Calculated properties

H₃Si–OSiH₃ by CCSD(T) at the basis limit => BDE(Si–O) 5.621 eV, reaction energy with an F atom -0.909 eV, energy change on reaction with one CF radical -1.785 eV
a (10-14) grain boundary in Ru, second form, with O in hole 2 by LDA (VASP, on a learned potential's structure, mesh ang: 32) => energy of segregation per defect -2.48 eV